Computed values

1. vacuum-separated Hf0.5Zr0.5O2 (011) slab containing 12 cation planes and constructed from the non-centrosymmetric orthorhombic structure (space group Pca2_1), spontaneous polarization along c, Hf/Zr/Hf/Zr plane sequence, 1 OH⁻/37 Å² added to the + face, 1 H⁺/37 Å² to the − face: r²SCAN+rVV10 (remark: not checked against measurements) surface energy (mean of both faces, relative to the crystal and free H2O at 0 K) 1.4 J/m², total energy referenced to the bulk monoclinic (P21/c) crystal and isolated H2O molecules at T = 0 K 311.4 meV per cation, bulk energy of the parent phase with respect to monoclinic P21/c bulk 38.7 meV per cation
2. wurtzite GaN with Sr on 25% of the cation sites and Hf on 25% of the cation sites, stress-free, one quasi-random Ga24Sr12Hf12N48 cell: r²SCAN+rVV10 (remark: not checked against measurements) static dielectric constant perpendicular to c at fixed strain 12.82, ε_∥(0) for E ∥ c at fixed strain 15.63
3. the aqueous cleavage of the Ga-N bond of Ga(OH)2(H2O)-NHGa(OH)2(H2O) (a cluster model of GaN) by two HF, 3 further explicit waters, etchant at 1 mol/L, its parts already together, a path on which the metal first binds the new group: LC-ωPBE-D3(BJ)/SMD//B3LYP-D4 (remark: this method missed its lab check; includes the metal's uptake of water; the metal may hold too few waters; forms with a further bridge, which can be much lower, were left out) free energy of the pre-reaction complex with respect to the isolated reactants at 25 °C -21.3 kJ/mol, Gibbs free energy difference ΔG at 25 °C of transition state 1 (Ga-F formation accompanied by H transfer) with respect to the sum of the isolated reactants -6.8 kJ/mol, relative Gibbs energy of intermediate 1 (bond intact, new group other than H2O on the metal center, 25 °C, separated reactants = 0) -36.6 kJ/mol, ΔG_TS2 relative to the free reactants (Ga-F bond forming, T = 25 °C) -1.5 kJ/mol, ΔG of the second intermediate vs. separated reactants (bond intact, new ligand other than H2O on the metal, 25 °C) -49.3 kJ/mol, ΔG(separated reactants → product complex) at 25 °C -64.1 kJ/mol
4. B4 ZnO, substitutional As on the O site (As_O), most stable geometry for each charge state: DD-r²SCAN (remark: not checked against measurements) charge-state transition level (1+/0) referenced to the VBM 1.77 eV, ∂(ε(+1/0) − E_VBM)/∂P -8 meV/GPa, shift per unit pressure of the (+1/0) trap depth measured from the conduction band edge, E_C − E_T 24 meV/GPa